Calculated properties

| Formula | Symmetry | Theory | r2SCAN resistivity of a square wire of width 8 nm at room temperature [μΩ cm] |
|---|---|---|---|
| RbK₇ZnSn | P3m1 | r2SCAN | 24.0 |
| ZrTa₂Tc₂Os | P3̄m1 | r2SCAN | 22.5 |
| rock-salt ZrN | Fm3̄m | r2SCAN | 20.8 |
| Th₂SnON | I4̄m2 | r2SCAN | 34.4 |